Computed values

According to harmonic transition-state theory on optB88-vdW//rev-vdW-DF2, the reaction Ti(N(CH3)2)3(Cp)* → Ti(N(CH3)2)3* + (Cp)* on Si/Ti-terminated C54-TiSi2(131) (axes a < b < c) (remark: the same calculation in rev-vdW-DF2 missed its lab check on barriers; an adsorbate's ring lies on the surface, and has nearly left its metal) has a log10 of the forward rate constant in s⁻¹ (200 °C) of 10.6, a log10 of the forward rate constant in s⁻¹ (300 °C) of 10.9 and a log10 of the forward rate constant in s⁻¹ (400 °C) of 11.1.
According to harmonic transition-state theory on r2SCAN+rVV10//rev-vdW-DF2, the reaction cyclo[C(CHCH3)CHCHCHCH]* → cyclo[C(CCH3)CHCHCHCH]* + H* on Co/Si-terminated CoSi2(110) (remark: the same calculation in rev-vdW-DF2 missed its lab check on barriers) has a log10 of the forward rate constant in s⁻¹ (200 °C) of 4.1, a log10 of the forward rate constant in s⁻¹ (300 °C) of 5.8, a log10 of the forward rate constant in s⁻¹ (400 °C) of 7.1 and a log10 of the reaction probability per collision from the gas (300 °C) of 0.0.
According to harmonic transition-state theory on optB88-vdW//rev-vdW-DF2, MoP(PF3)3* → MoP(PF3)2* + PF3* on the Mo/N-terminated β-Mo2N(001) surface (remark: the same calculation in rev-vdW-DF2 missed its lab check on barriers; the program warned about an electronic state; only an estimate, as no saddle converged) has a log10 of the forward rate constant in s⁻¹ (200 °C) of 9.9, a log10 of the forward rate constant in s⁻¹ (300 °C) of 10.3, a log10 of the forward rate constant in s⁻¹ (400 °C) of 10.6 and a log10 of the backward rate constant in s⁻¹ (300 °C, per site at unit coverages) of 12.7.
At the harmonic transition-state theory on optB88-vdW//rev-vdW-DF2 level, the reaction SiH2I2* → SiHI2* + H* on Si-terminated tetragonal MoSi2(112) precovered with 1.8 C6H6 per nm² (1.65 nm² cell) (remark: the same calculation in rev-vdW-DF2 missed its lab check on clean surfaces' barriers) shows a log10 of the forward rate constant in s⁻¹ (200 °C) of 8.9, a log10 of the forward rate constant in s⁻¹ (300 °C) of 9.4, a log10 of the forward rate constant in s⁻¹ (400 °C) of 9.9 and a log10 of the reaction probability per collision from the gas (300 °C, if the layer doesn't block it) of -0.4.
At the harmonic transition-state theory on r2SCAN+rVV10//rev-vdW-DF2 level, the Ru(C6H6)* → Ru* + C6H6* step on a RuAl(100) surface terminated by Al and precovered with 9.3 Al atoms per nm² (1.07 nm² of surface per periodic cell) (remark: the same calculation in rev-vdW-DF2 missed its lab check on clean surfaces' barriers; only an estimate, as no saddle converged) shows a log10 of the forward rate constant in s⁻¹ (200 °C) of -3.5, a log10 of the forward rate constant in s⁻¹ (300 °C) of -0.5, a log10 of the forward rate constant in s⁻¹ (400 °C) of 1.6 and a log10 of the backward rate constant in s⁻¹ (300 °C, per site at unit coverages) of 10.1.
According to harmonic transition-state theory on optB88-vdW//rev-vdW-DF2, dissociation of adsorbed cyclo[CH2CH2CH2CH2CH] into cyclo[CH2CH2CH2CHCH]* and H* on Cu(111) (remark: the same calculation in rev-vdW-DF2 missed its lab check on barriers) has a log10 of the forward rate constant in s⁻¹ (200 °C) of 7.4, a log10 of the forward rate constant in s⁻¹ (300 °C) of 8.4, a log10 of the forward rate constant in s⁻¹ (400 °C) of 9.1 and a log10 of the backward rate constant in s⁻¹ (300 °C, per site at unit coverages) of 6.1.
According to harmonic transition-state theory on optB88-vdW//rev-vdW-DF2, the reaction RuCp2* → Ru(cyclo[CCHCHCHCH])(Cp)* + H* on Ru(10-15) precovered with 8.9 NH per nm² (1.69 nm² cell) (remark: the same calculation in rev-vdW-DF2 missed its lab check on clean surfaces' barriers; may be too fast, as any rise to the separated fragments isn't counted) has a log10 of the forward rate constant in s⁻¹ (200 °C) of 6.3, a log10 of the forward rate constant in s⁻¹ (300 °C) of 7.4 and a log10 of the forward rate constant in s⁻¹ (400 °C) of 8.2.
According to harmonic transition-state theory on r2SCAN+rVV10//rev-vdW-DF2, the OC(O)CFO* fragmentation step giving CFO* + CO2* on an Ir(100) slab (remark: the same calculation in rev-vdW-DF2 missed its lab check on barriers) has a log10 of the forward rate constant in s⁻¹ (200 °C) of 6.9, a log10 of the forward rate constant in s⁻¹ (300 °C) of 7.8, a log10 of the forward rate constant in s⁻¹ (400 °C) of 8.5 and a log10 of the backward rate constant in s⁻¹ (300 °C, per site at unit coverages) of -1.4.
At the harmonic transition-state theory on rev-vdW-DF2 level, the bond-breaking step MoCl4* → MoCl3* + chlorine adatom on molybdenum (110) with a preadsorbed CO density of 10.7 nm⁻² (1.12 nm² of surface per periodic cell) (remark: this method missed its lab check on clean surfaces' barriers; it may split as it lands; a ligand has nearly left the adsorbed molecule; the saddle has no imaginary mode on a rigid slab; may be too fast, as any rise to the separated fragments isn't counted) shows a log10 of the forward rate constant in s⁻¹ (200 °C) of 8.7, a log10 of the forward rate constant in s⁻¹ (300 °C) of 9.1 and a log10 of the forward rate constant in s⁻¹ (400 °C) of 9.5.
According to harmonic transition-state theory on rev-vdW-DF2, the ZrHF3* → ZrF3* + H* step on Al-terminated D0₂₃-ZrAl3(110) (remark: this method missed its lab check on barriers) has a log10 of the forward rate constant in s⁻¹ (200 °C) of 6.4, a log10 of the forward rate constant in s⁻¹ (300 °C) of 7.8, a log10 of the forward rate constant in s⁻¹ (400 °C) of 8.7 and a log10 of the backward rate constant in s⁻¹ (300 °C, per site at unit coverages) of 11.6.
According to harmonic transition-state theory on rev-vdW-DF2, scission of surface-bound Hf(HI)NI into surface-bound HfNI and HI on the Hf/N termination of HfN(100) (remark: this method missed its lab check on barriers; a lower path, on which other bonds change too, may exist; freeing the products takes more than this barrier; the saddle is mainly another motion than the bond's breaking; a reactant or product has no intact minimum) has a log10 of the forward rate constant in s⁻¹ (200 °C) of 8.7, a log10 of the forward rate constant in s⁻¹ (300 °C) of 9.4 and a log10 of the forward rate constant in s⁻¹ (400 °C) of 9.8.
At the harmonic transition-state theory on r2SCAN+rVV10//rev-vdW-DF2 level, the reaction Ni(tmeda)Cl2* → NiCl2* + tmeda* on Al/Ni-terminated NiAl(110) precovered with 11.0 H per nm² (1.64 nm² cell, tmeda: tetramethylethylenediamine) (remark: the same calculation in rev-vdW-DF2 missed its lab check on clean surfaces' barriers; only an estimate, as no saddle converged; may be too fast, as any rise to the separated fragments isn't counted; may be bound too weakly, as this method favours another spin) shows a log10 of the forward rate constant in s⁻¹ (200 °C) of 5.7, a log10 of the forward rate constant in s⁻¹ (300 °C) of 7.0 and a log10 of the forward rate constant in s⁻¹ (400 °C) of 7.9.
At the harmonic transition-state theory on rev-vdW-DF2 level, the reaction HCOOH* → HCO* + OH* on Rh(211) precovered with 9.4 CO per nm² (1.07 nm² cell) (remark: this method missed its lab check on clean surfaces' barriers) shows a log10 of the forward rate constant in s⁻¹ (200 °C) of -5.5, a log10 of the forward rate constant in s⁻¹ (300 °C) of -2.4, a log10 of the forward rate constant in s⁻¹ (400 °C) of -0.2, a log10 of the backward rate constant in s⁻¹ (300 °C, per site at unit coverages) of 2.1 and a log10 of the reaction probability per collision from the gas (300 °C, if the layer doesn't block it) of -13.0.
According to harmonic transition-state theory on optB88-vdW//rev-vdW-DF2, the reaction NiCp(NO)* → Ni(cyclo[CCHCHCHCH])(NO)* + H* on Ni/Si-terminated NiSi(111) precovered with 5.2 CH3 per nm² (1.16 nm² cell) (remark: the same calculation in rev-vdW-DF2 missed its lab check on clean surfaces' barriers; the layer rearranges into a higher form than its reference, and a lower one may exist; an adsorbed state may be short-lived; the barrier may be too high, as the path starts above the reactants' lowest state; may be too fast, as any rise to the separated fragments isn't counted) has a log10 of the forward rate constant in s⁻¹ (200 °C) of -5.8, a log10 of the forward rate constant in s⁻¹ (300 °C) of -2.6 and a log10 of the forward rate constant in s⁻¹ (400 °C) of -0.3.
According to harmonic transition-state theory on RPBE//rev-vdW-DF2, Si2H6* → SiH3SiH2* + H* on CoSi(100) (Co/Si-terminated) with 2.6 nm⁻² of preadsorbed acetylacetonate (1.56 nm² cell, acac: acetylacetonate) (remark: the surface itself rearranges; the layer rearranges into a higher form than its reference, and a lower one may exist; it may split as it lands; the reactant is unbound in this method, so this means little) has a log10 of the forward rate constant in s⁻¹ (200 °C) of 11.9, a log10 of the forward rate constant in s⁻¹ (300 °C) of 12.1 and a log10 of the forward rate constant in s⁻¹ (400 °C) of 12.3.
At the harmonic transition-state theory on r2SCAN+rVV10//rev-vdW-DF2 level, the reaction Al(dmap)Cl* → Al(dmap)* + Cl* on Al/Cu-terminated θ-CuAl2(101) (dmap: 1-dimethylamino-2-propoxide) (remark: the same calculation in rev-vdW-DF2 missed its lab check on barriers) shows a log10 of the forward rate constant in s⁻¹ (200 °C) of 5.6, a log10 of the forward rate constant in s⁻¹ (300 °C) of 6.8, a log10 of the forward rate constant in s⁻¹ (400 °C) of 7.7 and a log10 of the backward rate constant in s⁻¹ (300 °C, per site at unit coverages) of 8.2.